orthorhombic ordered RaTe0.75Se0.25 in Cmmm by r2SCAN+rVV10 shifted to the HSE06 gap -> theoretical offset of the absorption onset above the band gap 0.23 eV, direct optical absorption onset E_onset at 10 μm⁻¹ 3.09 eV, α_direct at λ = 589 nm 0.00 per μm, η_max of an ideal 0.5 μm thick solar cell (direct transitions only) 6.6 %